Calculated properties

HfSnO4 (P-421m); SevenNet-0 (machine-learned potential); volume: 12.7 Å³/atom
Sn2GeSiO8 (R3m); r2SCAN meta-GGA (remark: doubtful); hole mass (harmonic mean over directions): 2.856 m_e